At the RPBE ΔSCF on r²SCAN+rVV10 geometries level, a surface Cu atom (bonded to 9 Cu, and to F of the adsorbate; level with the adsorbate-free surface's top heavy atom; one of 3 alike) beside intact adsorbed MoF6 on adsorbate-free Cu(111) (adsorption density 1.14 nm⁻²) (remark: its lab check passed, but had no case like this) shows a Cu 2p3/2 binding energy (referenced to the Fermi level, calibrated to one measured line) of 932.20 eV and a Cu 2p3/2 core-level shift with respect to the substrate line of -0.61 eV.
At the r²SCAN level, a free-standing 0.95 nm diameter [110] nanowire of Al₂Cu in I4/mcm, no. 140 (42 atoms/cell, cell formula Al₂₈Cu₁₄, 300 K, I ∥ wire axis) (remark: not checked against measurements) shows a ballistic conductance G with a rigid -0.2 eV shift of the Fermi level of 3.72 G₀, a ballistic conductance G with a rigid -0.1 eV shift of the Fermi level of 4.37 G₀, a ballistic conductance G with a rigid +0.1 eV shift of the Fermi level of 4.03 G₀ and a ballistic conductance G with a rigid +0.2 eV shift of the Fermi level of 3.37 G₀.
At the ωB97M-V/C-PCM//B3LYP-D4 level, the reaction of the SiGe model cluster Si(GeH₃)(OH)₂-GeH₃ with two molecules of HF in water that breaks the Si–Ge bond (microsolvated by 3 additional H2O, c(preassociated etchant) = 1 mol/L, associative path) (remark: this method missed its lab check) shows a Gibbs free energy of the product complex relative to the separated reactants at 25 °C of -94.1 kJ/mol.
According to r²SCAN+rVV10//rev-vdW-DF2, the surface reaction Al(N(CH₃)₂)F(ads) → Al(N(CH₃)₂)(ads) + F(ads) on IrAl(110) with Al/Ir termination (remark: the same calculation in rev-vdW-DF2 missed its lab check) has an intrinsic activation energy of the surface step, from the adsorbed reactant of 1.41 eV.
At the r²SCAN+rVV10 level, aniline adsorbed on Si(100)-(2×1), with one OH and one H on each dimer, and every OH on the same side of the row (intact molecule, surface coverage 0.85 nm^-2) shows a distortion energy of the surface on adsorption of 0.09 eV, an adsorbate contribution to the deformation energy of 0.01 eV, an interaction energy of the deformed adsorbate and surface of -0.87 eV and a ΔEc,nl on adsorption (nonlocal dispersion term) of -0.25 eV.
At the ωB97M-V//ωB97X-D3(BJ) level, gaseous ReCl4 (name: rhenium tetrachloride) shows a ΔE_elec (doublet − quartet) of 0.18 eV.
According to harmonic transition-state theory on optB88-vdW//rev-vdW-DF2, the H-transfer step from adsorbed CH₃CH₂CH₂ to the Mo(321) surface, CH₃CH₂CH₂* → CH₃CHCH₂* + H* (remark: the same calculation in rev-vdW-DF2 missed its lab check on barriers) has a log10 of the forward rate constant in s⁻¹ at 200 °C of 12.0, a log10 of the forward rate constant in s⁻¹ at 300 °C of 12.2, a log10 of the forward rate constant in s⁻¹ at 400 °C of 12.3 and a log10 of the reverse rate coefficient in s⁻¹ per surface site at 300 °C, for unit coverages of the reacting species of 8.4.
According to r²SCAN+rVV10, the band of the skeletal bend at Hf bonded to three Cl and two O (mixed with the antisymmetric Hf-O stretch of O bonded to four Hf; antisymmetric Hf-O stretch of O bonded to three Hf; the lower in wavenumber of 2 such; one mode per cell) at the reacting site after the step HfCl4 → HfCl3* + Cl* on bare m-HfO₂(-111) (supercell cross-section 1.3 nm²) (remark: not checked against measurements; the product may have lower forms; less sure, as it couples to atoms that were held) has a surface-normal component of the infrared intensity per cell of 0.8 km/mol.